DFT results

GW (G0W0 from HSE06) predicts that VInF3 (Pm-3m) has a calculated VBM–CBM gap of 3.1 eV.

HSEsol predicts that In2Ga5N7 (R3m) has a calculated VBM–CBM gap of 1.4 eV.

DFT-PBEsol gives Li2Mg (Cmcm) an E_form of 0.0 eV per atom.

DFT-PBEsol predicts that ScC3O6H3 (R3m) (remark: doubtful) has a harmonic mean of the directional hole effective masses of 1.409 m_0.